Compound & Symmetry & Functional & Result \\
\hline
TaPd9Sn2 & P4/mmm & r2SCAN & ε$_2$^inter(0.5 eV) 34; ε$_2$^inter(0.75 eV) 47; ε$_2$^inter(1 eV) 34; ε$_2$^inter(1.25 eV) 42; ε$_2$^inter(1.5 eV) 52; ε$_2$^inter(2 eV) 34 \\
ScHf2Zr & R3m & r2SCAN & ε$_2$^inter(3 eV) 13; ε$_2$^inter(5 eV) 7.8 \\
BaAuSn$_2$ & Cmcm, no. 63 & r2SCAN & ε$_2$^inter(3 eV) 19; ε$_2$^inter(5 eV) 4.8 \\
HfTiZn$_2$ & P4/mmm, no. 123 & r2SCAN & ε$_2$^inter(0.5 eV) 47; ε$_2$^inter(0.75 eV) 39; ε$_2$^inter(1 eV) 31; ε$_2$^inter(1.25 eV) 28; ε$_2$^inter(1.5 eV) 32; ε$_2$^inter(2 eV) 23 \\
ScPd$_6$Tl & P4/mmm, no. 123 & r2SCAN & ε$_2$^inter(0.5 eV) 49; ε$_2$^inter(0.75 eV) 35; ε$_2$^inter(1 eV) 27; ε$_2$^inter(1.25 eV) 34; ε$_2$^inter(1.5 eV) 32; ε$_2$^inter(2 eV) 24 \\
Ba$_3$Cu$_2$Al$_9$ & Immm, no. 71 & r2SCAN & ε$_2$^inter(3 eV) 13; ε$_2$^inter(5 eV) 5.4 \\
ErPdTl & P$\bar{6}$2m, no. 189 & r2SCAN & ε$_2$^inter(3 eV) 17; ε$_2$^inter(5 eV) 6.5 \\
LaAu$_2$Al$_5$ & Immm, no. 71 & r2SCAN & ε$_2$^inter(0.5 eV) 30; ε$_2$^inter(0.75 eV) 41; ε$_2$^inter(1 eV) 37; ε$_2$^inter(1.25 eV) 30; ε$_2$^inter(1.5 eV) 33; ε$_2$^inter(2 eV) 32 \\
TmZnAl & P6$_3$/mmc, no. 194 & r2SCAN & ε$_2$^inter(3 eV) 12; ε$_2$^inter(5 eV) 8.0 \\
Zr$_4$Ir$_2$In$_5$ & P2/m, no. 10 & r2SCAN & ε$_2$^inter(0.5 eV) 56; ε$_2$^inter(0.75 eV) 44; ε$_2$^inter(1 eV) 40; ε$_2$^inter(1.25 eV) 34; ε$_2$^inter(1.5 eV) 29; ε$_2$^inter(2 eV) 22 \\
Y$_2$Pd$_5$Au & I4/mmm, no. 139 & r2SCAN & ε$_2$^inter(0.5 eV) 9.4; ε$_2$^inter(0.75 eV) 4.4; ε$_2$^inter(1 eV) 3.1; ε$_2$^inter(1.25 eV) 4.2; ε$_2$^inter(1.5 eV) 17; ε$_2$^inter(2 eV) 26 \\
Sc$_2$ZnSn$_2$ & P4/mbm, no. 127 & r2SCAN & ε$_2$^inter(3 eV) 14; ε$_2$^inter(5 eV) 8.9 \\
Sc$_4$Ir$_2$Ag & R$\bar{3}$m, no. 166 & r2SCAN & ε$_2$^inter(0.5 eV) 31; ε$_2$^inter(0.75 eV) 27; ε$_2$^inter(1 eV) 16; ε$_2$^inter(1.25 eV) 21; ε$_2$^inter(1.5 eV) 20; ε$_2$^inter(2 eV) 16 \\
SrPdCu$_2$Ga$_4$ & R$\bar{3}$m, no. 166 & r2SCAN & ε$_2$^inter(0.5 eV) 45; ε$_2$^inter(0.75 eV) 28; ε$_2$^inter(1 eV) 24; ε$_2$^inter(1.25 eV) 24; ε$_2$^inter(1.5 eV) 15; ε$_2$^inter(2 eV) 12 \\
TiMo$_{15}$ & Cmmm, no. 65 & r2SCAN & ε$_2$^inter(0.5 eV) 46; ε$_2$^inter(0.75 eV) 33; ε$_2$^inter(1 eV) 31; ε$_2$^inter(1.25 eV) 32; ε$_2$^inter(1.5 eV) 31; ε$_2$^inter(2 eV) 30 \\
Co$_7$NiSi$_{16}$ & Fm$\bar{3}$m, no. 225 & r2SCAN & ε$_2$^inter(3 eV) 12; ε$_2$^inter(5 eV) 9.8 \\
Cr2Al & I4/mmm & r2SCAN & ε$_2$^inter(0.5 eV) 22; ε$_2$^inter(0.75 eV) 19; ε$_2$^inter(1 eV) 19; ε$_2$^inter(1.25 eV) 27; ε$_2$^inter(1.5 eV) 27; ε$_2$^inter(2 eV) 22 \\
Ca$_2$SnSbO$_6$ & P2$_1$/m, no. 11 & r2SCAN & ε$_2$^inter(0.5 eV) 0.01; ε$_2$^inter(0.75 eV) 0.02; ε$_2$^inter(1 eV) 0.02; ε$_2$^inter(1.25 eV) 0.02; ε$_2$^inter(1.5 eV) 0.02; ε$_2$^inter(2 eV) 5.0 \\
Nb5In & P4/mmm & r2SCAN & ε$_2$^inter(3 eV) 16; ε$_2$^inter(5 eV) 15 \\
La$_2$CuAgSi$_2$ & P$\bar{6}$m2, no. 187 & r2SCAN & ε$_2$^inter(0.5 eV) 5.7; ε$_2$^inter(0.75 eV) 17; ε$_2$^inter(1 eV) 29; ε$_2$^inter(1.25 eV) 35; ε$_2$^inter(1.5 eV) 21; ε$_2$^inter(2 eV) 14 \\
NdCdTl & P6$_3$/mmc, no. 194 & r2SCAN & ε$_2$^inter(3 eV) 17; ε$_2$^inter(5 eV) 6.1 \\
LaScPt2Al & I-4m2 & r2SCAN & ε$_2$^inter(0.5 eV) 55; ε$_2$^inter(0.75 eV) 43; ε$_2$^inter(1 eV) 47; ε$_2$^inter(1.25 eV) 27; ε$_2$^inter(1.5 eV) 20; ε$_2$^inter(2 eV) 14 \\
SrCa3Al8 & R3m & r2SCAN & ε$_2$^inter(0.5 eV) 62; ε$_2$^inter(0.75 eV) 37; ε$_2$^inter(1 eV) 29; ε$_2$^inter(1.25 eV) 19; ε$_2$^inter(1.5 eV) 19; ε$_2$^inter(2 eV) 14 \\
SrSi$_6$ & Cmcm, no. 63 & r2SCAN & ε$_2$^inter(3 eV) 30; ε$_2$^inter(5 eV) 11 \\